formula, system, method, remark, result
amorphous In-Zn-O with In:Zn = 1:3, "18 In atoms, quenched sample no. 5, free of defects", LAK on r2SCAN geometries, "such values missed their lab check, which had only other elements; a learned potential made the glass", mean abs(C_Q) of In-115 over all sites 197 MHz; average absolute ¹¹⁵In NQCC (C_Q) across the 7 sites bonded to 5 O atoms 200 MHz; average absolute ¹¹⁵In NQCC (C_Q) across the 9 sites bonded to 6 O atoms 186 MHz
amorphous phase of In-Ga-Zn-O with 1:3:6 cation stoichiometry, "42 Zn atoms, quenched sample no. 5, free of defects", LAK on r2SCAN geometries, such values missed their lab check; a learned potential made the glass, average magnitude of the ⁶⁷Zn quadrupole coupling constant C_Q over all Zn atoms 20.9 MHz; average absolute nuclear quadrupole coupling constant (C_Q) of ⁶⁷Zn for the 32 sites with 4-fold oxygen coordination 20.6 MHz; average absolute nuclear quadrupole coupling constant (C_Q) of ⁶⁷Zn for the 9 sites with 5-fold oxygen coordination 17.3 MHz
amorphous In-Ga-Zn oxide (In:Ga:Zn = 1:1:2), "O atom (bonded to 1 In and 3 Zn; 3.83 Å from the defect) at interstitial H (charge -1; as a hydroxyl; nearest metals Zn at 2.4 Å, Zn at 2.5 Å, Zn at 2.5 Å, Ga at 2.5 Å and Zn at 2.9 Å)", r2SCAN, "not checked against measurements; a learned potential made the glass; it may ionize in a larger cell; metals trap two of the electrons, and in HSE06 such forms are almost never as stable as charge +1; without the cell's charged background, about 0.2 eV higher per unit of positive charge; with the core hole its sign may differ", initial-state O 1s core-level shift (CLS) from the mean O binding energy in the defect-free film 0.02 eV; initial-state O 1s core-level binding energy shift relative to the same atom in the defect-free structure -0.09 eV
"AlAs:Te (F-43m, [Te] = 1.4×10²¹ cm⁻³, 6.25% of the As sublattice)", "periodic neutral impurities, r2SCAN lattice of the undoped host, spin-orbit coupling neglected", TASK on r2SCAN geometries, not checked against measurements, "ΔEV on doping (host-core aligned) -0.098 eV; Bloch character retained by the valence band edge 100 %; Te contribution to the valence band maximum 5.7 %; CBM energy of the doped crystal relative to the pristine CBM, after alignment at the host cores -0.161 eV; spectral weight PKm(k) of the conduction band edge state 99 %; tellurium character of the conduction band edge 4.6 %"